{"compound": "ZrO2(-111) (monoclinic, hydroxylated, bridging OH at 4.5 nm⁻²)", "system": "O atom (bonded to Mo; accepting an H bond from O) of intact adsorbed MoOCl4, coverage 0.75 per nm²", "method": "r2SCAN ΔSCF on r2SCAN+rVV10 geometries", "remark": "its lab check passed, but had no case like this; a bond of the surface opens", "core-level O 1s binding energy (from the vacuum level of the adsorbate-free surface, calibrated to one measured line) [eV]": 536.24, "core-level O 1s binding-energy shift (relative to the substrate's own line) [eV]": 1.58, "initial-state part of the O 1s shift (relative to the substrate's own line) [eV]": 2.16, "final-state (screening) part of the O 1s shift (relative to the substrate's own line) [eV]": -0.58}
{"compound": "hydroxyl-covered monoclinic HfO2(-111) with OH densities of 2.3 nm⁻² (terminal) and 2.3 nm⁻² (bridging)", "system": "surface O atom (bonded to H and Hf, and to Ir of the adsorbate; 0.1 Å above the adsorbate-free surface's top heavy atom) beside the adsorbed product of the step O-H* + Ir(acac)3 → O-Ir(acac)2* + Hacac, coverage 0.76 per nm²", "method": "PBEsol ΔSCF on r2SCAN+rVV10 geometries", "remark": "its lab check passed, but had no case like this; the product may have lower forms", "core-level O 1s binding energy (from the vacuum level of the adsorbate-free surface, calibrated to one measured line) [eV]": 536.71, "core-level O 1s binding-energy shift (relative to the substrate's own line) [eV]": 1.36}
{"compound": "SiO2(101) (α-cristobalite, single SiOH: 4.9 nm⁻²)", "system": "O atom (in C3H9O4Si; bonded to C and Si; accepting an H bond from O) of the adsorbed product of the step O-SiMe2(OMe)* + O3 → O-SiMe(OMe)(OOOMe)* (earlier: SiMe2(OMe)2 binds at O-H and loses OMe as MeOH), coverage 0.61 per nm²", "method": "r2SCAN ΔSCF on r2SCAN+rVV10 geometries", "remark": "its lab check passed, but had no case like this; the product may have lower forms", "core-level O 1s binding energy (from the vacuum level of the adsorbate-free surface, calibrated to one measured line) [eV]": 538.54, "core-level O 1s binding-energy shift (relative to the substrate's own line) [eV]": 0.57, "initial-state part of the O 1s shift (relative to the substrate's own line) [eV]": 0.43, "final-state (screening) part of the O 1s shift (relative to the substrate's own line) [eV]": 0.14}
{"compound": "hydroxylated wurtzite ZnO(10-10) (OH_t 3.0 nm⁻², OH_br 3.0 nm⁻², H2O 3.0 nm⁻²)", "system": "surface O atom (bonded to H and Zn, and to Sn of the adsorbate; donating an H bond to O; 0.1 Å below the adsorbate-free surface's top heavy atom; one of 2 alike) beside the adsorbed product of the step O-H* + Sn(NMe2)4 → O-Sn(NMe2)3* + HNMe2, coverage 0.75 per nm²", "method": "PBEsol ΔSCF on r2SCAN+rVV10 geometries", "remark": "its lab check passed, but had no case like this; the product may have lower forms", "core-level O 1s binding energy (from the vacuum level of the adsorbate-free surface, calibrated to one measured line) [eV]": 535.86, "core-level O 1s binding-energy shift (relative to the substrate's own line) [eV]": 0.81}
{"compound": "hydroxylated anatase TiO2(001) surface (4.7 terminal OH/nm²)", "system": "surface O atom (bonded to Ti, and to Ti of the adsorbate; 0.4 Å above the adsorbate-free surface's top heavy atom) beside the adsorbed product of the step O-H* + TiCl4 → O-TiCl3* + HCl, coverage 0.78 per nm²", "method": "r2SCAN ΔSCF on r2SCAN+rVV10 geometries", "remark": "its lab check passed, but had no case like this; the real surface's full reconstruction is left out; the product may have lower forms", "core-level O 1s binding energy (from the vacuum level of the adsorbate-free surface, calibrated to one measured line) [eV]": 535.65, "core-level O 1s binding-energy shift (relative to the substrate's own line) [eV]": -0.01, "initial-state part of the O 1s shift (relative to the substrate's own line) [eV]": -0.17, "final-state (screening) part of the O 1s shift (relative to the substrate's own line) [eV]": 0.16}
{"compound": "hydroxylated α-Al2O3(0001) termination with 15.3 μ-OH/nm²", "system": "O atom (in a molecule with no bond to the surface; bonded to C and Si; accepting 2 H bonds from O) of intact adsorbed SiMe3(OEt), coverage 0.73 per nm²", "method": "PBEsol ΔSCF on r2SCAN+rVV10 geometries", "remark": "its lab check passed, but had no case like this", "core-level O 1s binding energy (from the vacuum level of the adsorbate-free surface, calibrated to one measured line) [eV]": 536.89, "core-level O 1s binding-energy shift (relative to the substrate's own line) [eV]": 2.55}
{"compound": "clean Cu2O(111) surface", "system": "surface O atom (bonded to 3 Cu, and to Si of the adsorbate; level with the adsorbate-free surface's top heavy atom) beside reacted SiH2Cl2 (split into ClH2Si (on Cu and O) and Cl (on Cu)), coverage 0.81 per nm²", "method": "r2SCAN ΔSCF on r2SCAN+rVV10 geometries", "remark": "its lab check passed, but had no case like this; another termination may be more stable; the surface is metastable, as it has a lower form; includes a rearrangement of the slab; other products may be lower", "core-level O 1s binding energy (from the vacuum level of the adsorbate-free surface, calibrated to one measured line) [eV]": 537.23, "core-level O 1s binding-energy shift (relative to the substrate's own line) [eV]": 1.50, "initial-state part of the O 1s shift (relative to the substrate's own line) [eV]": 0.66, "final-state (screening) part of the O 1s shift (relative to the substrate's own line) [eV]": 0.84}
{"compound": "hydroxylated hexagonal La2O3(0001), with 10.0 OH per nm²", "system": "surface O atom (bonded to 2 H and 2 La; donating 2 H bonds to O; 0.3 Å above the adsorbate-free surface's top heavy atom) beside reacted acetic acid (split into C2H3O2 (on La) and H (on O)), coverage 0.83 per nm²", "method": "PBEsol ΔSCF on r2SCAN+rVV10 geometries", "remark": "its lab check passed, but had no case like this; one of several forms of this termination; the surface is metastable, as it has a lower form; other products may be lower; a little less sure, as it converged slowly", "core-level O 1s binding energy (from the vacuum level of the adsorbate-free surface, calibrated to one measured line) [eV]": 536.01}
{"compound": "clean Cu(111)", "system": "O atom (in C3NiO3; bonded to C; one of 3 alike) of the adsorbed product of the step Ni(CO)4 → Ni(CO)3* + CO*, coverage 1.14 per nm²", "method": "r2SCAN ΔSCF on r2SCAN+rVV10 geometries", "remark": "its lab check passed, but had no case like this; the product may have lower forms", "core-level O 1s binding energy (from the Fermi level, calibrated to one measured line) [eV]": 532.43}
{"compound": "Si0.5Ge0.5(100), with OH on each dimer's Si and H on its Ge, on alternate sides of the row", "system": "O atom (in O3Ru; bonded to Ru, and to 2 Si of the surface) of reacted RuO4 (split into O2Ru (on Ge and Si), O (on Si) and O (on Ge and Si)), coverage 0.82 per nm²", "method": "PBEsol ΔSCF on r2SCAN+rVV10 geometries", "remark": "its lab check passed, but had no case like this; one random arrangement of the alloy; other products may be lower", "core-level O 1s binding energy (from the vacuum level of the adsorbate-free surface, calibrated to one measured line) [eV]": 536.35}